Simulation summary

We ran ωB97X-D3(BJ) on the insertion reaction TiBr4 + SiHCl → Ti(SiHBrCl)Br3 in the gas phase and found that its d(Ti-Br) for the reacting bond of reactant 1 is 2.30 Å, its first-reactant Mayer bond order for the Ti–Br bond that undergoes reaction is 1.24 and its Ti Hirshfeld charge (first reactant) is 0.30 e.